Simulation summary

Formula & System & Method & Remark & Change in ideal tensile strength relative to the clean grain boundary [%] \\
\hline
substitutional tungsten impurity at the Σ5 (210)[001] symmetric tilt grain boundary in face-centered cubic copper & one W atom per 0.14 nm² of GB area, tension normal to the GB at 0 K, lateral lattice parameters fixed, 30-site bicrystal, minimum width 3.6 Å, GB spacing 12 Å & r²SCAN & not checked against measurements & 15.2 \\